Task: estimate the PET-MAD-S 1.6 (machine-learned potential) result for copper aluminum telluride (No. 166).
Answer: atomic volume 23 Å³/atom

Task: estimate the PET-OMat-S+D3(BJ) (machine-learned potential) result for ordered Ge₀.₂₅Si₀.₇₅O₂ (No. 5) (-0.75% biaxial strain in the (001) plane).
Answer: atomic volume 14 Å³/atom

Task: estimate the MACE-MPA-0 (machine-learned potential) result for AgInNi₂ (No. 187) (+3% biaxial strain in the (0001) plane).
Answer: atomic volume 17 Å³/atom

Q: What does SevenNet-l3i5+D3(BJ) (machine-learned potential) give for chromium dibromide (No. 2) (+1% biaxial strain in the (001) plane)?
A: The atomic volume is 26 Å³/atom.